DFT results

Formula & System & Method & Remark & ¹⁷O quadrupole coupling C_Q (eQV_zz/h) [MHz] \\
\hline
amorphous In2O3 & O atom (bonded to 3 In at 2.12 to 2.17 Å), quenched structure 6, no defects & r2SCAN with semicore states & such values missed their lab check; a learned potential made the glass & 4.90 \\